Calculated properties

According to r²SCAN, Mg6Pt5Ga (Immm, #71) has a Fermi-level DOS including spin-orbit effects of 0.27 per eV per atom.
At the r²SCAN level, FePd9Te2 (P4/mmm) shows a Fermi-level DOS including spin-orbit effects of 0.78 per eV per atom.
According to r²SCAN+rVV10, Y6CTe5 (C2/m, #12) has a Fermi-level DOS including spin-orbit effects of 0.56 per eV per atom.
At the r²SCAN level, NbW2Mo (F-43m, #216) shows a Fermi-level DOS including spin-orbit effects of 0.45 per eV per atom.
At the r²SCAN level, Eu2BiS4 (Pnma) shows a Fermi-level DOS including spin-orbit effects of 1.14 per eV per atom.
According to r²SCAN, Hf3PdAl3Si2 (P-62m, #189) has a Fermi-level DOS including spin-orbit effects of 0.54 per eV per atom.
According to r²SCAN, Ca6Au5Sn (Immm, #71) has a Fermi-level DOS including spin-orbit effects of 0.50 per eV per atom.
At the r²SCAN+rVV10 level, La2SnTe (C2/c, #15) shows a Fermi-level DOS including spin-orbit effects of 0.18 per eV per atom.
According to r²SCAN, ScHfIn6 (P4/mmm, #123) has a Fermi-level DOS including spin-orbit effects of 0.31 per eV per atom.
At the r²SCAN level, Ag3Sn (P63/mmc, #194) shows a Fermi-level DOS including spin-orbit effects of 0.27 per eV per atom.
According to r²SCAN, Au9ZnIn2 (P-1) has a Fermi-level DOS including spin-orbit effects of 0.26 per eV per atom.
According to r²SCAN, Pd6GaSb2 (P-62m, #189) has a Fermi-level DOS including spin-orbit effects of 0.17 per eV per atom.
At the r²SCAN level, YScAuIn (F-43m) shows a Fermi-level DOS including spin-orbit effects of 0.56 per eV per atom.
According to r²SCAN, Pd5AlSb (P4/mmm, #123) has a Fermi-level DOS including spin-orbit effects of 0.15 per eV per atom.
According to r²SCAN, La2Ir4GeSb3 (P-4m2, #115) has a Fermi-level DOS including spin-orbit effects of 0.57 per eV per atom.
According to r²SCAN, Ca2HfTaN4 (P2/m) has a Fermi-level DOS including spin-orbit effects of 0.19 per eV per atom and a cohesive energy with SOC of 6.24 eV atom⁻¹.